DFT results

[DFT-r2SCAN] Al4 Ta1 Ti1 [Cmcm], (010)-oriented surface, 12.2 Å film: work function φ = 4.2 eV
[DFT-HSE06] C1 N3 Nb2 Ti2 [P4mm], (110)-oriented surface, 10.8 Å film: work function φ = 3.1 eV
[DFT-r2SCAN] Ga1 Pt3, (101)-cut slab, about 9 Å thick: work function φ = 5.2 eV
[DFT-r2SCAN] Ti2Cr2CN3 [R-3m], (11-20) surface, 4.4 Å film (remark: doubtful): work function φ = 4.1 eV
[DFT-PBEsol] Mg2Co3Ga [P63/mmc], (10-10) surface, 12.6 Å film: work function φ = 3.9 eV
[DFT-PBEsol] Cu3 P2 Y1 [C2/m], (001)-oriented surface, 12.7 Å film: work function φ = 2.6 eV
[DFT-PBEsol] Cu2Zn3 [Fdd2], (100) surface, 8.7 Å film: work function φ = 4.7 eV
[optB88-vdW] NbWMo, (110) film, about 8 Å thick ({10-10} on the underlying hexagonal axes), with Ta for the outermost W: work function φ = 4.1 eV
[r2SCAN+rVV10] Zr5C2N3 [I4/mmm], (110) surface, 6.9 Å film: work function φ = 2.7 eV
[DFT-HSE06] Hf1 Te6 Ti2, two-dimensional crystal: work function φ = 4.8 eV
[DFT-HSE06] As1 Fe3 [P63/mmc], (0001)-oriented surface, 10.5 Å film: work function φ = 4.4 eV
[DFT-PBEsol] Ag1 Zn1 Zr4 [P4/mmm], (110)-oriented surface, 9.2 Å film: work function φ = 4.1 eV
[WC] La2 Mg4 Pd1 Pt1 [Amm2], (010)-oriented surface, 6.4 Å film: work function φ = 2.6 eV
[MS-PBEl] Co3 Rh1 [P63/mmc], (0001)-oriented surface, 8.1 Å film: work function φ = 4.8 eV
[DFT-PBEsol] Al4 Hf1 Ti2 [I4/mmm], (101)-oriented surface, 12.4 Å film: work function φ = 4.5 eV
[DFT-HSE06] Au2 Pb1 Y2 [P42/mnm], (100)-oriented surface, 4.0 Å film: work function φ = 3.9 eV
[DFT-r2SCAN] Ga1 In3 S1 Se3, Ga-site Sn (Sn_Ga) in a sheet, 1 in 4 (remark: doubtful): work function φ = 4.7 eV
[DFT-PBEsol] RhNi2Te6 [P-31m], (11-20) surface, 10.1 Å film: work function φ = 4.7 eV
[mBEEF] In1 Sn2 Zr1 [P4/mmm], (110)-oriented surface, 5.5 Å film: work function φ = 4.4 eV
[DFT (LDA)] PdAuSn6Sb2 [C2], (100) surface, 5.8 Å film (remark: doubtful: the cells may differ in a second way, such as a distortion that only some of them made, so their differences needn't come from the stated change): work function φ = 4.2 eV
[LAK] Ge1 Pd1 Ru1 Si1 [Pmn21], (010)-oriented surface, 11.3 Å film (remark: doubtful): work function φ = 4.7 eV
[DFT-r2SCAN] Ba1 Ca1 Ge2 Ni4 [P-6m2], (11-20)-oriented surface, 10.2 Å film: work function φ = 3.2 eV
[SOGGA] Fe1 Ni5 [P4/mmm], (110)-oriented surface, 5.2 Å film: work function φ = 4.9 eV
[DFT-PBEsol] In5 Ni1 Y3, (10-10)-cut slab, about 13 Å thick (on the ordered crystal's own axes), with Tl for the outermost In: work function φ = 3.6 eV
[DFT (LDA)] Al1 Ca1 Ni1 [Pbcm], (010)-oriented surface, 7.5 Å film: work function φ = 3.1 eV
[DFT-HSE06] Y3AgAl3Ge2 [P-62m], (10-10) surface, 18.1 Å film: work function φ = 2.8 eV
[DFT-PBEsol] B2 Nb1 Ni1 [Pnma], (001)-oriented surface, 8.1 Å film: work function φ = 4.8 eV
[DFT-PBEsol] Ce1 Ge1 Ti1 [P4/nmm], (100)-oriented surface, 8.0 Å film: work function φ = 2.9 eV
[vdW-DF3-opt1] Li1 Nb1 Os1 Sn1 [F-43m], (110)-oriented surface, 8.9 Å film: work function φ = 4.1 eV
[DFT-r2SCAN] Al2 Co3 Cu1 [P3m1], (11-20)-oriented surface, 6.5 Å film (remark: doubtful): work function φ = 4.5 eV
[DFT-r2SCAN] Co2 Fe1 Ni4 [R3m], (11-20)-oriented surface, 4.9 Å film: work function φ = 4.4 eV
[vdW-DF2] Co5 Cr1 [Cm], (010)-oriented surface, 6.2 Å film (remark: doubtful: the cells may be in different spin or electronic states, so their differences needn't come from the stated change): work function φ = 4.8 eV